DFT results

According to PBEsol on HSE06 geometries, lithium substituting for aluminum paired with sulfur substituting for nitrogen in wurtzite AlN [P6_3mc] (charge 0, spin 1/2, about Cs symmetry, nucleus: Li with 3 N at 1.88 to 2.21 Å and 1 S at 2.17 Å, part of the defect, 2.21 Å from the atom with the most spin) has a ⁷Li Fermi contact coupling A_iso of -5.52 MHz, a dipolar HFCC A_dip of ⁷Li (A∥ = A_iso + 2A_dip) of 2.53 MHz, a quadrupole coupling constant χ(⁷Li) of 0.39 MHz and a net spin within the atom's Voronoi cell of 0.026 electrons.